Computed values

Crystal	Space group	Method	Result
Be2Zn3Se4Te	#44	DFT (PBEsol)	VRH shear modulus G 34.18 GPa; VRH-averaged elastic modulus E 87.54 GPa; Poisson's ratio ν_H in the Hill approximation 0.281; polycrystalline longitudinal sound velocity 4.658 km s⁻¹; v_t (polycrystal) 2.571 km s⁻¹
MgSnPBi	I212121	r2SCAN meta-GGA	VRH shear modulus G 20.45 GPa; VRH-averaged elastic modulus E 53.27 GPa; Poisson's ratio ν_H in the Hill approximation 0.302; polycrystalline longitudinal sound velocity 3.709 km s⁻¹; v_t (polycrystal) 1.975 km s⁻¹
Mo3Rh2Pt	#156	SevenNet-l3i5 (machine-learned potential)	VRH shear modulus G 56.14 GPa; VRH-averaged elastic modulus E 156.3 GPa; c11 335.9 GPa; c12 193.7 GPa; c13 173.4 GPa; c33 419.4 GPa
HgSb2Se2Cl2	#12	PET-OMAD-S+D3(BJ) (machine-learned potential)	VRH shear modulus G 11.00 GPa; VRH-averaged elastic modulus E 29.56 GPa; Poisson's ratio ν_H in the Hill approximation 0.343; polycrystalline longitudinal sound velocity 2.700 km s⁻¹; v_t (polycrystal) 1.319 km s⁻¹; Debye temperature (elastic) 150.4 K
Mg2Sc6NO	#225	SevenNet-0 (machine-learned potential)	VRH shear modulus G 42.45 GPa; VRH-averaged elastic modulus E 111.3 GPa; c11 168.4 GPa; c12 63.04 GPa; c44 36.72 GPa; Poisson's ratio ν_H in the Hill approximation 0.311
Hg4Te3S	P-43m	SOGGA11	VRH shear modulus G 13.30 GPa; VRH-averaged elastic modulus E 34.57 GPa; Γ-point frequency of the computational cell's topmost phonon branch 180.7 cm⁻¹; HgTe–HgS mixing energy (F-43m endmembers as reference) 20.43 meV per atom; Poisson's ratio ν_H in the Hill approximation 0.299; polycrystalline longitudinal sound velocity 2.579 km s⁻¹
RhIn2	I4/mcm	MACE-MPA-0 (machine-learned potential)	VRH shear modulus G 40.34 GPa; VRH-averaged elastic modulus E 102.0 GPa; c11 117.4 GPa; c12 69.76 GPa; c13 35.18 GPa; c33 134.2 GPa
SrZrN2	#166	PET-OMAD-S (machine-learned potential)	VRH shear modulus G 114.9 GPa; VRH-averaged elastic modulus E 275.8 GPa; c11 312.8 GPa; c12 83.10 GPa; c13 62.57 GPa; c33 337.5 GPa
CaZrN2	#166	PET-OMAD-S (machine-learned potential)	VRH shear modulus G 127.6 GPa; VRH-averaged elastic modulus E 303.8 GPa; c11 351.4 GPa; c12 80.90 GPa; c13 68.27 GPa; c33 336.4 GPa
Ta3In	#123	PET-OMAD-S (machine-learned potential)	VRH shear modulus G 71.51 GPa; VRH-averaged elastic modulus E 186.7 GPa; c11 220.5 GPa; c12 154.2 GPa; c13 117.2 GPa; c33 224.7 GPa
KBaP	#216	PBEsol+D3(BJ)	VRH shear modulus G 12.48 GPa; VRH-averaged elastic modulus E 32.74 GPa; c11 52.37 GPa; c12 17.35 GPa; c44 9.92 GPa
Sr3PBr3	#221	PET-MAD-S 1.6 (machine-learned potential)	VRH shear modulus G 20.28 GPa; VRH-averaged elastic modulus E 50.35 GPa; c11 80.97 GPa; c12 8.21 GPa; c44 13.42 GPa; Poisson's ratio ν_H in the Hill approximation 0.241